{"compound": "Si_Ru at the Σ7 (321)[-111] STGB in CsCl-type RuAl", "system": "1.0 solute atoms per nm²", "method": "r²SCAN", "remark": "not checked against measurements", "E_seg at the most stable site vs. the same site type in bulk RuAl (negative if bound) [eV]": -1.16}